Computed values

At the hybrid DFT (HSE06) level, a La–Nb defect pair (La_Zr–Nb_Zr) in monoclinic O2Zr (P2_1/c) (charge -1, spin 1/2, about C1 symmetry, nucleus: Nb with 7 O at 1.98 to 2.29 Å, part of the defect and with the most spin) (remark: transition-metal guests' couplings missed their lab check; the orbital term is left out, and may be large) shows a dipolar ⁹³Nb hyperfine coupling T (A∥ = A_iso + 2T) of -97.6 MHz.